Simulation summary

Task: estimate the DFT-PBEsol result for YScPdPt (space group Amm2) (remark: without LO-TO splitting).
Answer: highest Γ-point phonon frequency 201 cm-1